Relaxed structures from a DFT study of Ni on Hf's site at the I2 stacking fault on (0001) in Hf (P63/mmc)

They can include metastable forms and reference structures, such as a clean host or a free molecule. Learned potentials proposed many of the starting structures, and made any amorphous part.

A guest at one site (Hf119Ni), relaxed in r2SCAN:
120
Lattice="9.5955 -5.54 0 0 11.08 0 -1.5993 -0.9233 25.3368" pbc="T T T"
Hf 6.398 -3.693 2.477
Hf 1.594 -0.919 2.481
Hf 4.797 -0.921 2.486
Hf 7.997 -0.925 2.486
Hf 0.001 1.84 2.481
Hf 3.199 1.847 2.477
Hf 6.4 1.848 2.485
Hf 1.601 4.615 2.486
Hf 4.8 4.619 2.485
Hf 8.003 4.621 2.482
Hf 0.001 7.387 2.477
Hf 3.197 7.388 2.486
Hf 4.798 -2.771 4.999
Hf 8.007 -2.775 5.009
Hf 3.189 -0.007 5.009
Hf 6.397 -0.001 5.011
Hf 1.589 2.765 5.009
Hf 4.796 2.769 4.999
Hf 7.995 2.782 5.008
Hf -0.001 5.541 4.999
Hf 3.198 5.54 5.011
Hf 6.407 5.533 5.008
Hf 1.601 8.321 5.009
Hf -0.001 0 5.071
Hf 6.382 -3.684 7.515
Hf 4.786 -0.917 7.544
Hf 7.999 -0.937 7.544
Hf 3.215 1.856 7.515
Hf 6.409 1.856 7.543
Hf 1.599 4.604 7.544
Hf 4.812 4.623 7.543
Hf 0.001 7.369 7.515
Hf 3.188 7.395 7.544
Hf 1.569 -0.905 7.555
Hf 0.001 1.811 7.555
Hf 8.029 4.635 7.557
Hf 4.787 -2.765 10.077
Hf 7.998 -2.783 10.062
Hf 3.183 0.004 10.062
Hf 6.397 0 10.075
Hf 1.595 2.755 10.062
Hf 4.807 2.775 10.077
Hf 8.007 2.78 10.061
Hf 0 5.528 10.077
Hf 3.198 5.54 10.075
Hf 6.411 5.544 10.061
Hf 1.589 8.318 10.062
Ni -0.013 -0.008 10.507
Hf 8.023 -4.632 12.585
Hf 3.233 -1.866 12.649
Hf 6.426 -1.86 12.616
Hf 1.575 0.909 12.586
Hf 4.771 0.906 12.616
Hf 7.995 0.956 12.615
Hf 0.001 3.732 12.649
Hf 3.17 3.679 12.616
Hf 6.363 3.674 12.649
Hf 4.826 6.446 12.615
Hf 1.602 6.495 12.616
Hf 0 9.264 12.585
Hf 1.592 -0.919 15.139
Hf 0 1.839 15.139
Hf 3.184 1.838 15.15
Hf 8.001 4.619 15.137
Hf 6.409 -3.7 15.15
Hf 4.805 -0.925 15.175
Hf 7.992 -0.917 15.175
Hf 6.391 1.84 15.174
Hf 1.601 4.624 15.175
Hf 4.789 4.615 15.174
Hf 0 7.401 15.15
Hf 3.202 7.38 15.175
Hf 8 -4.618 17.7
Hf 3.195 -1.843 17.708
Hf 6.396 -1.848 17.705
Hf 1.598 0.922 17.7
Hf 4.799 0.925 17.705
Hf 7.999 0.924 17.704
Hf 0.001 3.689 17.708
Hf 3.201 3.693 17.705
Hf 6.402 3.696 17.708
Hf 1.598 6.463 17.705
Hf 4.799 6.465 17.704
Hf 0.001 9.237 17.7
Hf 6.397 -3.694 20.225
Hf 1.598 -0.923 20.225
Hf 4.797 -0.924 20.23
Hf 7.996 -0.925 20.228
Hf 0 1.845 20.225
Hf 3.196 1.845 20.224
Hf 6.396 1.847 20.228
Hf 1.598 4.617 20.23
Hf 4.797 4.616 20.228
Hf 7.996 4.617 20.224
Hf -0.001 7.387 20.225
Hf 3.197 7.387 20.228
Hf 7.997 -4.616 22.761
Hf 3.199 -1.845 22.763
Hf 6.397 -1.846 22.762
Hf 1.6 0.924 22.759
Hf 4.799 0.923 22.762
Hf 7.997 0.923 22.76
Hf 0.001 3.693 22.763
Hf 3.199 3.694 22.762
Hf 6.398 3.694 22.763
Hf 1.6 6.463 22.762
Hf 4.798 6.464 22.76
Hf 0.001 9.233 22.761
Hf 6.396 -3.694 25.287
Hf 1.599 -0.923 25.287
Hf 4.798 -0.924 25.29
Hf 7.995 -0.924 25.284
Hf 0 1.846 25.287
Hf 3.198 1.846 25.284
Hf 6.396 1.847 25.287
Hf 1.599 4.617 25.29
Hf 4.798 4.616 25.287
Hf 7.996 4.616 25.291
Hf -0.001 7.386 25.287
Hf 3.197 7.386 25.284

A guest at one site (Hf119Ni), relaxed in r2SCAN:
120
Lattice="9.5955 -5.54 0 0 11.08 0 -1.5993 -0.9233 25.3368" pbc="T T T"
Hf 3.197 0.041 0.01
Hf 1.634 2.749 0.01
Hf 4.761 2.749 0.01
Hf 6.398 -3.693 2.472
Hf 1.57 -0.867 2.476
Hf 4.829 -0.868 2.476
Hf 8.027 -0.939 2.467
Hf 0.034 1.793 2.476
Hf 6.363 1.792 2.476
Hf 1.663 4.616 2.476
Hf 4.734 4.615 2.476
Hf 7.968 4.6 2.466
Hf 0.001 7.387 2.472
Hf 3.2 7.421 2.467
Ni 3.201 1.848 2.698
Hf 3.198 0.063 4.912
Hf 1.653 2.738 4.912
Hf 4.742 2.738 4.913
Hf 4.796 -2.751 4.976
Hf 8.012 -2.78 4.975
Hf -0.032 -0.019 4.998
Hf 6.428 -0.019 4.998
Hf 7.978 2.759 4.975
Hf 0.016 5.529 4.976
Hf 6.379 5.529 4.975
Hf 3.197 5.576 4.998
Hf 1.599 8.329 4.975
Hf 3.198 1.846 7.447
Hf 6.398 -3.693 7.502
Hf 1.612 -0.916 7.506
Hf 4.786 -0.916 7.507
Hf 7.996 -0.922 7.519
Hf 0.012 1.854 7.506
Hf 6.387 1.854 7.507
Hf 1.6 4.603 7.507
Hf 4.799 4.604 7.507
Hf 7.997 4.617 7.518
Hf 0.001 7.387 7.502
Hf 3.199 7.386 7.519
Hf 4.799 -2.77 10.057
Hf 7.995 -2.772 10.057
Hf -0.002 -0.001 10.061
Hf 3.198 -0.002 10.055
Hf 6.399 -0.001 10.061
Hf 1.597 2.77 10.055
Hf 4.799 2.771 10.055
Hf 7.996 2.768 10.057
Hf 0.001 5.541 10.057
Hf 3.198 5.543 10.061
Hf 6.395 5.541 10.057
Hf 1.597 8.31 10.057
Hf 7.997 -4.616 12.631
Hf 3.198 -1.844 12.629
Hf 6.397 -1.846 12.631
Hf 1.6 0.924 12.627
Hf 4.799 0.923 12.628
Hf 7.997 0.924 12.632
Hf 0.002 3.692 12.629
Hf 3.199 3.694 12.628
Hf 6.395 3.692 12.628
Hf 1.599 6.463 12.631
Hf 4.798 6.463 12.632
Hf 0.001 9.234 12.631
Hf 6.396 -3.695 15.183
Hf 1.598 -0.925 15.181
Hf 4.796 -0.924 15.179
Hf 7.996 -0.924 15.182
Hf -0.002 1.847 15.181
Hf 3.199 1.847 15.179
Hf 6.396 1.845 15.181
Hf 1.598 4.616 15.179
Hf 4.796 4.617 15.181
Hf 7.996 4.616 15.18
Hf -0.002 7.387 15.183
Hf 3.198 7.387 15.182
Hf 7.998 -4.616 17.725
Hf 3.198 -1.846 17.725
Hf 6.397 -1.845 17.722
Hf 1.601 0.924 17.727
Hf 4.798 0.925 17.725
Hf 7.997 0.924 17.727
Hf 0 3.693 17.725
Hf 3.2 3.693 17.725
Hf 6.399 3.695 17.721
Hf 1.601 6.463 17.722
Hf 4.799 6.464 17.727
Hf 0.001 9.234 17.725
Hf 6.398 -3.693 20.249
Hf 4.798 -0.925 20.245
Hf 6.395 1.846 20.249
Hf 1.598 4.617 20.245
Hf 4.796 4.615 20.249
Hf 7.994 4.616 20.246
Hf 0 7.387 20.249
Hf 1.599 -0.916 20.252
Hf 7.996 -0.925 20.25
Hf 0.006 1.842 20.252
Hf 3.191 1.842 20.252
Hf 3.197 7.387 20.25
Hf 8.012 -4.607 22.782
Hf 3.183 -1.837 22.782
Hf 6.397 -1.845 22.776
Hf 4.784 0.934 22.782
Hf 7.998 0.924 22.786
Hf 0.001 3.676 22.782
Hf 3.2 3.676 22.782
Hf 6.4 3.695 22.776
Hf 1.6 6.463 22.776
Hf 4.799 6.464 22.786
Hf 0.017 9.242 22.782
Hf 1.599 0.923 22.856
Hf 3.205 -3.665 25.296
Hf 6.417 -3.713 25.297
Hf 4.814 -0.933 25.277
Hf 6.375 1.826 25.297
Hf -1.572 4.608 25.296
Hf 1.599 4.636 25.277
Hf 4.769 4.608 25.297
Hf 7.978 4.606 25.278
Hf -0.007 7.414 25.297

A guest at one site (Hf119Ni), relaxed in r2SCAN:
120
Lattice="9.5955 -5.54 0 0 11.08 0 -1.5993 -0.9233 25.3368" pbc="T T T"
Hf 1.554 -0.921 2.437
Hf -0.021 1.806 2.437
Hf 8.039 4.641 2.383
Hf 6.379 -3.683 2.48
Hf 7.988 -0.951 2.458
Hf 4.772 -0.916 2.467
Hf 3.215 1.856 2.48
Hf 6.406 1.852 2.458
Hf 1.593 4.59 2.467
Hf 4.807 4.621 2.458
Hf 0 7.366 2.48
Hf 3.171 7.393 2.458
Hf -0.027 -0.016 4.909
Hf 4.787 -2.777 4.983
Hf 7.997 -2.773 4.982
Hf 3.174 -0.008 4.976
Hf 6.389 -0.004 4.971
Hf 1.58 2.753 4.976
Hf 4.784 2.762 4.985
Hf 7.986 2.783 4.966
Hf -0.012 5.534 4.983
Hf 3.191 5.535 4.971
Hf 6.403 5.524 4.966
Hf 1.597 8.312 4.982
Hf 6.39 -3.699 7.518
Hf 1.591 -0.925 7.519
Hf 4.789 -0.926 7.515
Hf 7.988 -0.927 7.52
Hf -0.006 1.84 7.519
Hf 3.192 1.843 7.524
Hf 6.393 1.843 7.515
Hf 1.592 4.61 7.515
Hf 4.792 4.614 7.515
Hf 7.99 4.613 7.51
Hf -0.009 7.384 7.518
Hf 3.191 7.381 7.52
Hf 4.791 -2.775 10.068
Hf 7.987 -2.775 10.067
Hf -0.01 -0.006 10.056
Hf 3.189 -0.006 10.067
Hf 6.386 -0.005 10.065
Hf 1.589 2.764 10.067
Hf 4.788 2.764 10.069
Hf 7.987 2.764 10.065
Hf -0.008 5.536 10.068
Hf 3.189 5.533 10.065
Hf 6.388 5.535 10.065
Hf 1.59 8.305 10.067
Hf 7.987 -4.623 12.637
Hf 3.191 -1.853 12.64
Hf 6.387 -1.851 12.64
Hf 1.59 0.918 12.638
Hf 4.789 0.918 12.64
Hf 7.987 0.918 12.637
Hf -0.009 3.69 12.64
Hf 3.19 3.688 12.64
Hf 6.387 3.688 12.641
Hf 1.591 6.457 12.64
Hf 4.789 6.458 12.637
Hf -0.01 9.228 12.637
Hf 6.388 -3.702 15.189
Hf 1.587 -0.931 15.189
Hf 4.785 -0.928 15.193
Hf 7.988 -0.927 15.189
Hf -0.013 1.84 15.189
Hf 3.19 1.841 15.187
Hf 6.387 1.838 15.19
Hf 1.589 4.608 15.193
Hf 4.785 4.612 15.19
Hf 7.987 4.611 15.195
Hf -0.012 7.383 15.189
Hf 3.192 7.381 15.189
Hf 7.989 -4.627 17.731
Hf 3.189 -1.85 17.735
Hf 6.388 -1.852 17.727
Hf 1.592 0.919 17.723
Hf 4.792 0.919 17.734
Hf 7.987 0.92 17.729
Hf -0.008 3.686 17.735
Hf 3.192 3.69 17.734
Hf 6.392 3.69 17.738
Hf 1.59 6.458 17.727
Hf 4.79 6.457 17.729
Hf -0.012 9.232 17.731
Hf 6.398 -3.697 20.247
Hf 7.985 -0.929 20.247
Hf 3.185 1.839 20.246
Hf -0.003 7.389 20.247
Hf 3.188 7.379 20.247
Hf 1.574 -0.931 20.254
Hf 4.79 -0.928 20.26
Hf -0.019 1.828 20.254
Hf 6.387 1.86 20.262
Hf 1.591 4.612 20.26
Hf 4.805 4.601 20.262
Hf 7.968 4.6 20.321
Hf 7.974 -4.66 22.804
Hf 6.388 -1.876 22.782
Hf 3.172 -1.838 22.774
Hf 1.614 0.932 22.759
Hf 4.808 0.929 22.782
Hf 7.996 0.902 22.759
Hf -0.006 3.666 22.774
Hf 3.209 3.699 22.782
Hf 1.57 6.47 22.782
Hf 4.78 6.473 22.759
Hf -0.049 9.236 22.804
Hf 6.44 3.718 22.857
Hf 6.377 -3.779 25.284
Hf 1.578 -0.887 25.285
Hf 4.784 -0.943 25.285
Hf 7.987 -0.95 25.283
Ni -1.069 -0.617 25.283
Hf 0.021 1.81 25.285
Hf 6.431 1.827 25.284
Hf 3.206 1.851 25.284
Hf 1.575 4.615 25.285
Hf 4.798 4.656 25.284
Hf -0.084 7.412 25.284
Hf 3.171 7.392 25.283

A guest at one site (Hf119Ni), relaxed in r2SCAN:
120
Lattice="9.5955 -5.54 0 0 11.08 0 -1.5993 -0.9233 25.3368" pbc="T T T"
Hf 3.197 0.063 0.025
Hf 1.653 2.738 0.025
Hf 4.742 2.738 0.026
Ni 3.197 1.846 2.301
Hf 6.398 -3.692 2.476
Hf 1.569 -0.866 2.472
Hf 4.83 -0.867 2.472
Hf 8.028 -0.94 2.478
Hf 0.034 1.792 2.472
Hf 6.364 1.791 2.472
Hf 1.665 4.616 2.472
Hf 4.733 4.616 2.472
Hf 7.966 4.599 2.477
Hf 0.001 7.387 2.476
Hf 3.2 7.422 2.478
Hf 3.198 0.045 4.921
Hf 1.638 2.747 4.921
Hf 4.757 2.747 4.92
Hf 8.015 -2.787 4.978
Hf 4.801 -2.745 4.979
Hf -0.022 -0.013 4.996
Hf 6.417 -0.013 4.996
Hf 7.975 2.752 4.979
Hf 0.023 5.531 4.979
Hf 6.371 5.53 4.979
Hf 3.197 5.564 4.996
Hf 1.594 8.335 4.978
Hf 3.199 1.847 7.43
Hf 6.398 -3.693 7.505
Hf 1.615 -0.915 7.506
Hf 4.783 -0.915 7.507
Hf 7.994 -0.921 7.517
Hf 0.015 1.856 7.506
Hf 6.383 1.856 7.507
Hf 1.599 4.6 7.507
Hf 4.799 4.6 7.507
Hf 7.998 4.618 7.516
Hf 0.001 7.387 7.505
Hf 3.199 7.384 7.517
Hf 4.799 -2.771 10.057
Hf 7.994 -2.771 10.057
Hf -0.004 -0.002 10.061
Hf 3.198 0.002 10.054
Hf 6.401 -0.002 10.061
Hf 1.601 2.768 10.054
Hf 4.795 2.769 10.053
Hf 7.997 2.768 10.057
Hf 0 5.542 10.057
Hf 3.198 5.545 10.061
Hf 6.396 5.541 10.057
Hf 1.597 8.309 10.057
Hf 7.997 -4.617 12.63
Hf 3.198 -1.844 12.629
Hf 6.397 -1.846 12.63
Hf 1.6 0.924 12.628
Hf 4.798 0.924 12.629
Hf 7.996 0.923 12.632
Hf 0.002 3.691 12.629
Hf 3.199 3.694 12.629
Hf 6.395 3.692 12.628
Hf 1.599 6.463 12.63
Hf 4.798 6.463 12.632
Hf 0 9.234 12.63
Hf 6.396 -3.693 15.183
Hf 1.598 -0.924 15.18
Hf 4.797 -0.925 15.179
Hf 7.995 -0.925 15.183
Hf -0.001 1.846 15.18
Hf 3.197 1.846 15.178
Hf 6.396 1.846 15.181
Hf 1.598 4.617 15.179
Hf 4.797 4.616 15.181
Hf 7.994 4.615 15.181
Hf -0.001 7.386 15.183
Hf 3.197 7.386 15.183
Hf 7.997 -4.616 17.724
Hf 3.198 -1.846 17.724
Hf 6.397 -1.846 17.724
Hf 1.6 0.924 17.733
Hf 4.798 0.925 17.724
Hf 7.997 0.924 17.727
Hf 0 3.693 17.724
Hf 3.2 3.693 17.724
Hf 6.399 3.694 17.724
Hf 1.6 6.463 17.724
Hf 4.798 6.464 17.727
Hf 0.001 9.234 17.724
Hf 4.795 -0.923 20.245
Hf 1.598 4.614 20.245
Hf 7.997 4.617 20.246
Hf 6.398 -3.697 20.251
Hf 1.598 -0.921 20.251
Hf 7.999 -0.923 20.251
Hf 0.001 1.845 20.251
Hf 3.196 1.845 20.251
Hf 6.395 1.843 20.251
Hf 4.793 4.617 20.251
Hf -0.003 7.389 20.251
Hf 3.2 7.389 20.251
Hf 8.01 -4.608 22.785
Hf 3.185 -1.838 22.785
Hf 6.398 -1.846 22.772
Hf 1.599 0.923 22.842
Hf 4.785 0.933 22.785
Hf 7.998 0.924 22.792
Hf 0 3.678 22.785
Hf 3.2 3.678 22.785
Hf 6.398 3.694 22.772
Hf 1.6 6.464 22.772
Hf 4.799 6.464 22.792
Hf 0.015 9.241 22.785
Hf 3.198 -3.671 25.301
Hf 6.416 -3.706 25.301
Hf 4.826 -0.94 25.276
Hf 6.377 1.834 25.301
Hf -1.58 4.605 25.301
Hf 1.598 4.65 25.276
Hf 4.777 4.605 25.301
Hf 7.966 4.599 25.276
Hf -0.001 7.409 25.301

A guest at one site (Hf119Ni), relaxed in r2SCAN:
120
Lattice="9.5955 -5.54 0 0 11.08 0 -1.5993 -0.9233 25.3368" pbc="T T T"
Hf 6.398 -3.692 2.488
Hf 1.616 -0.914 2.489
Hf 4.784 -0.914 2.489
Hf 7.997 -0.922 2.476
Hf 0.016 1.857 2.489
Hf 6.384 1.857 2.489
Hf 1.6 4.601 2.489
Hf 4.8 4.601 2.489
Hf 7.999 4.619 2.475
Hf 0.001 7.388 2.488
Hf 3.2 7.387 2.476
Hf 3.2 1.848 2.558
Hf 4.8 -2.753 4.998
Hf 8.009 -2.781 4.998
Hf -0.023 -0.013 4.981
Hf 6.419 -0.013 4.981
Hf 7.982 2.759 4.998
Hf 0.015 5.534 4.998
Hf 6.38 5.534 4.998
Hf 3.198 5.566 4.981
Hf 1.596 8.327 4.998
Hf 3.198 0.04 5.055
Hf 1.634 2.75 5.055
Hf 4.762 2.75 5.057
Hf 6.398 -3.692 7.526
Hf 1.557 -0.878 7.516
Hf 4.842 -0.879 7.515
Hf 8.037 -0.946 7.529
Hf 0.018 1.788 7.516
Hf 6.382 1.788 7.515
Hf 1.66 4.634 7.515
Hf 4.739 4.634 7.515
Hf 7.958 4.595 7.528
Hf 0.002 7.387 7.526
Hf 3.199 7.434 7.529
Ni 3.19 1.842 7.86
Hf 3.198 0.033 9.954
Hf 1.627 2.753 9.954
Hf 4.767 2.753 9.952
Hf 8.014 -2.797 10.057
Hf 4.811 -2.74 10.057
Hf -0.044 -0.025 10.068
Hf 6.438 -0.025 10.068
Hf 7.975 2.743 10.056
Hf 0.032 5.537 10.057
Hf 6.363 5.535 10.056
Hf 3.197 5.589 10.068
Hf 1.585 8.34 10.057
Hf 7.984 -4.618 12.634
Hf 6.404 -1.855 12.635
Hf 3.198 -1.825 12.586
Hf 1.605 0.927 12.57
Hf 4.792 0.927 12.57
Hf 8.008 0.922 12.635
Hf 0.019 3.682 12.586
Hf 3.198 3.687 12.57
Hf 6.378 3.682 12.586
Hf 1.595 6.474 12.635
Hf 4.802 6.474 12.635
Hf -0.008 9.224 12.634
Hf 3.198 1.847 15.137
Hf 6.396 -3.694 15.179
Hf 1.599 -0.918 15.154
Hf 4.794 -0.917 15.153
Hf 8.008 -0.931 15.165
Hf 0.005 1.845 15.154
Hf 6.389 1.845 15.153
Hf 1.602 4.611 15.153
Hf 4.792 4.612 15.153
Hf 7.982 4.609 15.164
Hf -0.002 7.386 15.179
Hf 3.198 7.401 15.165
Hf 8 -4.616 17.704
Hf 3.199 -1.844 17.698
Hf 6.397 -1.843 17.704
Hf 1.603 0.926 17.695
Hf 4.796 0.926 17.697
Hf 7.994 0.924 17.705
Hf 0.002 3.693 17.698
Hf 3.199 3.691 17.697
Hf 6.396 3.693 17.698
Hf 1.602 6.462 17.704
Hf 4.796 6.461 17.705
Hf 0.002 9.237 17.704
Hf 6.396 -3.694 20.229
Hf 1.598 -0.922 20.226
Hf 4.797 -0.922 20.225
Hf 7.996 -0.924 20.229
Hf 0.001 1.846 20.226
Hf 3.198 1.847 20.226
Hf 6.395 1.845 20.226
Hf 1.6 4.616 20.225
Hf 4.795 4.616 20.226
Hf 7.995 4.616 20.226
Hf -0.001 7.387 20.229
Hf 3.197 7.388 20.229
Hf 7.999 -4.615 22.764
Hf 3.198 -1.845 22.763
Hf 6.397 -1.845 22.762
Hf 1.601 0.924 22.766
Hf 4.797 0.926 22.763
Hf 7.997 0.924 22.765
Hf 0.001 3.692 22.763
Hf 3.2 3.692 22.763
Hf 6.399 3.695 22.76
Hf 1.6 6.463 22.762
Hf 4.799 6.464 22.765
Hf 0.002 9.235 22.764
Hf 3.199 -3.69 25.289
Hf 6.399 -3.695 25.289
Hf 1.599 -0.916 25.293
Hf 4.796 -0.922 25.285
Hf 0.006 1.843 25.293
Hf 3.192 1.843 25.294
Hf 6.394 1.845 25.288
Hf -1.597 4.616 25.289
Hf 1.599 4.616 25.285
Hf 4.795 4.616 25.288
Hf 7.997 4.617 25.285
Hf -0.001 7.39 25.289

A guest at one site (Hf119Ni), relaxed in r2SCAN:
120
Lattice="9.5955 -5.54 0 0 11.08 0 -1.5993 -0.9233 25.3368" pbc="T T T"
Hf 6.392 -3.699 2.476
Hf 1.592 -0.927 2.479
Hf 4.787 -0.922 2.489
Hf 7.985 -0.929 2.483
Hf -0.007 1.842 2.479
Hf 3.187 1.84 2.482
Hf 6.393 1.842 2.485
Hf 1.595 4.607 2.489
Hf 4.791 4.615 2.485
Hf 7.99 4.613 2.477
Hf -0.008 7.385 2.476
Hf 3.188 7.38 2.483
Hf 4.786 -2.775 4.993
Hf 7.993 -2.776 5.005
Hf 3.178 -0.01 5.014
Hf 6.387 -0.007 5.013
Hf 1.581 2.757 5.014
Hf 4.781 2.76 5.001
Hf 7.984 2.775 5.008
Hf -0.01 5.532 4.993
Hf 3.188 5.535 5.013
Hf 6.395 5.527 5.008
Hf 1.592 8.31 5.005
Hf -0.019 -0.011 5.052
Hf 6.368 -3.684 7.509
Hf 7.998 -0.938 7.543
Hf 3.205 1.851 7.536
Hf 6.387 1.854 7.546
Hf 4.799 4.604 7.546
Hf 8.026 4.634 7.544
Hf -0.006 7.356 7.509
Hf 3.186 7.395 7.543
Hf 1.53 -0.921 7.564
Hf 4.776 -0.931 7.553
Hf -0.033 1.785 7.564
Hf 1.581 4.601 7.553
Ni 0.478 0.276 9.925
Hf 4.805 -2.775 10.077
Hf 7.997 -2.772 10.054
Hf 3.196 -0.001 10.07
Hf 6.397 -0.007 10.072
Hf 1.597 2.769 10.07
Hf 4.784 2.762 10.092
Hf 8.001 2.781 10.057
Hf -0.001 5.548 10.077
Hf 3.192 5.544 10.072
Hf 6.409 5.539 10.057
Hf 1.597 8.312 10.054
Hf 8.008 -4.627 12.6
Hf 3.242 -1.862 12.647
Hf 6.437 -1.863 12.613
Hf 1.596 0.921 12.595
Hf 4.782 0.911 12.627
Hf 7.996 0.96 12.621
Hf 0.008 3.739 12.647
Hf 3.18 3.686 12.627
Hf 6.378 3.682 12.646
Hf 4.829 6.445 12.621
Hf 1.605 6.506 12.613
Hf -0.003 9.249 12.6
Hf 6.418 -3.704 15.144
Hf 1.597 -0.92 15.127
Hf 0.001 1.843 15.127
Hf 8.005 4.622 15.133
Hf 0.001 7.41 15.144
Hf 4.807 -0.929 15.176
Hf 7.995 -0.915 15.174
Hf 3.182 1.837 15.152
Hf 6.394 1.846 15.175
Hf 1.599 4.628 15.176
Hf 4.795 4.614 15.175
Hf 3.205 7.382 15.174
Hf 8 -4.617 17.702
Hf 3.194 -1.843 17.706
Hf 6.396 -1.848 17.703
Hf 1.595 0.921 17.7
Hf 4.798 0.925 17.704
Hf 7.999 0.923 17.704
Hf 0.001 3.688 17.706
Hf 3.2 3.693 17.704
Hf 6.403 3.697 17.708
Hf 1.597 6.463 17.703
Hf 4.799 6.465 17.704
Hf 0.001 9.237 17.702
Hf 6.394 -3.695 20.224
Hf 1.596 -0.924 20.224
Hf 4.795 -0.926 20.228
Hf 7.993 -0.926 20.225
Hf -0.002 1.844 20.224
Hf 3.193 1.843 20.222
Hf 6.393 1.845 20.227
Hf 1.595 4.616 20.228
Hf 4.795 4.614 20.227
Hf 7.994 4.615 20.224
Hf -0.003 7.385 20.224
Hf 3.194 7.385 20.225
Hf 7.992 -4.619 22.759
Hf 3.195 -1.85 22.762
Hf 6.394 -1.848 22.762
Hf 1.597 0.922 22.76
Hf 4.793 0.921 22.76
Hf 7.992 0.92 22.759
Hf -0.004 3.691 22.762
Hf 3.194 3.69 22.76
Hf 6.394 3.692 22.763
Hf 1.596 6.461 22.762
Hf 4.793 6.462 22.759
Hf -0.004 9.231 22.759
Hf 6.39 -3.698 25.285
Hf 1.592 -0.927 25.286
Hf 4.79 -0.927 25.288
Hf 7.99 -0.928 25.285
Hf -0.006 1.843 25.286
Hf 3.192 1.843 25.286
Hf 6.39 1.841 25.284
Hf 1.592 4.612 25.288
Hf 4.789 4.613 25.284
Hf 7.99 4.613 25.293
Hf -0.008 7.383 25.285
Hf 3.191 7.384 25.285
